Formula  Symmetry  System  Method  Remark  Result
Ru(10-11) with adsorbed CH3C(CH)CC(CH)CH3  -  -  r²SCAN+rVV10//rev-vdW-DF2  the same calculation in rev-vdW-DF2 missed its lab check  formation energy (reference species: CH4(g), H2(g)) 4.89 eV
InGaZnO4 (amorphous, low density, 4.75 g/cm³)  -  O atom (bonded to 1 In, 1 Ga and 1 Zn; to 2 In and 1 Ga without the defect; 3.34 Å from the defect) at an O vacancy (charge 0; the missing O was bonded to 3 In and 1 Ga; nearest metals In at 1.6 Å, In at 2.2 Å, In at 2.5 Å, Ga at 2.6 Å and Zn at 3.4 Å)  HSE06 on r²SCAN geometries  such values missed their lab check; a learned potential made the glass  ¹⁷O QCC (C_Q) 4.64 MHz
Q³ α-cristobalite SiO2(101) surface (4.9 SiOH nm⁻²)  -  band of the O-H stretch of weakly hydrogen-bonded OH bonded to Si (the higher in wavenumber of 2 such; 2 modes per cell) at the reacting site after the step O-H* + HfBr4 → O-HfBr3* + HBr, cell area 1.6 nm²  r²SCAN+rVV10  such values missed their lab check in r2SCAN+rVV10; the product may have lower forms; rough for a hydrogen-bonded group  anharmonicity-corrected wavenumber (Morse model) 3575 cm^-1
cubic Cu2HfIn  Fm-3m  -  PBEsol  not checked against measurements  squared free-carrier (Drude) plasma energy 30.1 eV²
SiH3 precursor or reactant on a fluorinated α-Al2O3(0001) surface with 15.3 bridging fluorine atoms per nm²  -  molecular adsorption, coverage 0.73 nm⁻²  r²SCAN+rVV10  -  adsorbate charge state from Bader charge analysis (net charge, electron gain negative) 0.02 e; adsorption-induced vacuum level shift 0.01 eV; absolute Hirshfeld spin moment of the adsorbate 0.96 μB
amorphous In-Ga-Zn-O (In:Ga:Zn = 5:1:6)  -  O atom (bonded to 2 In, 1 Ga and 1 Zn; 2.22 Å from the defect) at interstitial H (charge -1; as a hydroxyl; nearest metals Zn at 2.4 Å, Zn at 2.5 Å, In at 2.6 Å, In at 2.6 Å and In at 3.1 Å)  HSE06 on r²SCAN geometries  such values missed their lab check; a learned potential made the glass; it may ionize in a larger cell; metals trap two of the electrons, and in HSE06 such forms are almost never as stable as charge +1; includes a lasting rearrangement of the glass  ¹⁷O QCC (C_Q) 2.88 MHz
(0001)-oriented β-Si3N4 covered by OH and NH species at respective areal densities of 6.0 and 6.0 per nm²  -  etch step (*N)2(*NH)SiF + HF(g) + H2O(g) → (*N)2SiF2···*NH2 + H2O(g) (HF adding across the Si-N back bond (to *NH), with H2O as the proton's relay), 1.50 nm² surface cell  transition-state theory on rev-vdW-DF2//r²SCAN+rVV10  r2SCAN+rVV10 missed its lab check on barriers; a higher saddle may lie on the way; a lower path may exist; the surface is metastable, as it has a lower form  log10 of the rate constant in s⁻¹ for passage from the adsorbed state through the TS at 25 °C -16.6; log10 of the rate constant in s⁻¹ for passage from the adsorbed state through the TS at 250 °C -4.9; log10 of the rate constant in s⁻¹ for passage from the adsorbed state through the TS at 600 °C 1.2
Cu  Fm-3m  In-Pt pair (In on Cu's site and Pt on Cu's site), 108-site supercell  RPBE on rescaled r²SCAN geometries  not checked against measurements; only an order of magnitude, with no vibrational entropy  log₁₀ Keq for the pairing reaction X + Y ⇌ XY at 100 °C (dilute limit, concentrations normalized per host atom) 2.2; log₁₀ Keq for the pairing reaction X + Y ⇌ XY at 400 °C (dilute limit, concentrations normalized per host atom) 1.9
amorphous In-Ga-Zn-O (In:Ga:Zn = 4:1:1)  -  O atom (neighbours Ga at 1.83 Å (which has 5 O), In at 2.09 Å (6 O), In at 2.18 Å (5 O)), undefected host, quenched structure no. 3, broadening width 1 eV, energies corrected to reproduce the experimental peak in ZnO  LAK with a full core hole on r²SCAN geometries  such values missed their lab check; a learned potential made the glass  onset energy of the oxygen K-edge NEXAFS spectrum at the 0.25 Mb level 531.96 eV; center of mass of the O K-edge XAS spectrum between 528 and 548 eV 538.46 eV; position of the 1st of 3 absorption peaks at the O K edge 533.8 eV; photon energy of O K-edge absorption peak 2 of 3 538.2 eV; position of the 3rd of 3 oxygen K-edge X-ray absorption peaks 545.1 eV
gas-phase dissociative electron attachment e⁻ + Ir(MeCp)(CO)2 → Ir(MeCp)(CO)⁻ + CO  -  -  ωB97M-V//ωB97X-D3(BJ)  not checked against measurements  thermochemical threshold Eth(0 K) 1.32 eV
unsupported (010) nanosheet comprising 6 cationic layers of orthorhombic Pca21-ZrO2  -  polar axis along c, 1 HF adsorbed on each surface per 27 Å² cell  r²SCAN+rVV10  not checked against measurements  relative change in interlayer spacing from the bulk value for cation layers 1 and 2 (layer 1 at the surface, mean of the two faces) -1.4 %; relative change in interlayer spacing from the bulk value for cation layers 2 and 3 (layer 1 at the surface, mean of the two faces) 0.3 %; relative change in interlayer spacing from the bulk value for cation layers 3 and 4 (layer 1 at the surface, mean of the two faces) -0.6 %
gas-phase DEA reaction TeBr(NH2) + e⁻ → Te(NH2) + Br⁻  -  -  PBE0-D3(BJ)//ωB97X-D3(BJ)  not checked against measurements  thermochemical threshold Eth(0 K) -0.93 eV